According to optB88-vdW//rev-vdW-DF2, the reaction Rh(hfac)(CO)2* → Rh(hfac)(CO)* + CO* on Rh(211) precovered with 1.1 hfac per nm² (1.78 nm² cell, hfac: hexafluoroacetylacetonate) (remark: the same calculation in rev-vdW-DF2 missed its lab check on clean surfaces' barriers; it binds differently on the clean surface) has a ΔE_a,app (covered − clean), with gas-phase reference states of 0.50 eV.
At the RPBE//rev-vdW-DF2 level, the decomposition of adsorbed TaBr5 to adsorbed TaBr4 and adsorbed Br on silicon-terminated TaSi2(10-12) with 11.8 preadsorbed silicon atoms per square nanometer (surface cell area 1.53 nm²) (remark: the clean surface was searched harder than the layer; the top lies below the separated reactants or products) shows a ΔE_a,app (covered − clean), with gas-phase reference states of -0.07 eV.
According to RPBE//rev-vdW-DF2, the reaction Pt(CH3)3(Cp)* → Pt(CH3)3* + (Cp)* on Si-terminated PtSi(011) (axes b < a < c) precovered with 3.8 CH3 per nm² (surface cell area 1.58 nm²) (remark: the barrier may be too high, as the path starts above the reactants' lowest state; the saddle has no imaginary mode on a rigid slab; the clean surface's value is doubtful; it binds differently on the clean surface; further bonds break past the saddle) has a ΔE_a,app (covered − clean), with gas-phase reference states of 0.82 eV.
According to optB88-vdW//rev-vdW-DF2, the reaction MoO2(acac)2* → MoO2(acac)* + acac* on Mo(110) precovered with 14.3 Zn per nm² (1.75 nm² cell, acac: acetylacetonate) (remark: the same calculation in rev-vdW-DF2 missed its lab check on clean surfaces' barriers; DFT didn't follow the whole path; it binds differently on the clean surface) has a ΔE_a,app (covered − clean), with gas-phase reference states of 4.98 eV.
According to r2SCAN+rVV10//rev-vdW-DF2, the reaction Ru(C2H5)Cp(CO)2* → Ru(C2H4)Cp(CO)2* + H* on Ru(10-15) precovered with 11.8 H per nm² (1.69 nm² cell) (remark: the same calculation in rev-vdW-DF2 missed its lab check on clean surfaces' barriers; the barrier may be too high, as the path starts above the reactants' lowest state; it binds differently on the clean surface) has a ΔE_a,app (covered − clean), with gas-phase reference states of 1.59 eV.
According to rev-vdW-DF2, the NbI5* → NbI4* + I* elementary reaction on Si-terminated NbSi2 ((10-12) facet) with an I precoverage of 5.2 per nm² (surface cell area 1.53 nm²) (remark: this method missed its lab check on clean surfaces' barriers; only an estimate, as no saddle converged; it binds differently on the clean surface) has a ΔE_a,app (covered − clean), with gas-phase reference states of 2.48 eV.
At the RPBE//rev-vdW-DF2 level, MoBr4* + H* → MoBr3* + HBr* on Si-terminated tetragonal MoSi2(112) at a precoverage of 7.3 H/nm² (surface cell area 1.24 nm²) (remark: the layer rearranges into a higher form than its reference, and a lower one may exist; only an estimate, as no saddle converged; the clean surface's value is doubtful) shows a ΔE_a,app (covered − clean), with gas-phase reference states of 2.03 eV.
According to optB88-vdW//rev-vdW-DF2, the reaction Sc(Me-amd)3* → Sc(CH3NC(CH3)NCH2)(Me-amd)2* + H* on Al/Sc-terminated Al3Sc(111) precovered with 15.3 Al per nm² (2.03 nm² cell, Me-amd: N,N'-dimethylacetamidinate) (remark: the same calculation in rev-vdW-DF2 missed its lab check on clean surfaces' barriers; the surface itself rearranges; the layer rearranges into a higher form than its reference, and a lower one may exist; it binds differently on the clean surface) has a ΔE_a,app (covered − clean), with gas-phase reference states of -0.11 eV.